DFT results

We ran PET-OMat-S (machine-learned potential) on an In_As× center (site 2 of 3) in In₆As₅Sb in #2 (24-atom host supercell, chemical potentials taken from the elemental phases) and found that its E_f is 0.2 eV.

We ran WC on the (110) surface of CdSiSb2 in I-42d (6.7 Å film) and found that its VBM depth below vacuum is 4.7 eV.

We ran PET-MAD-S 1.6 (machine-learned potential) on Sc₄C₂Bi in #166 and found that its bulk modulus B is 68 GPa.

When FeGeOS in #19 is calculated with GGA-PBEsol, the a is 4.331 Å, the cell parameter along the b axis is 7.177 Å, the c-axis length is 7.432 Å, the ρ is 5.076 g/cm³, the average nearest-neighbor distance ⟨d_NN⟩ is 1.994 Å and the shortest interatomic distance is 1.875 Å.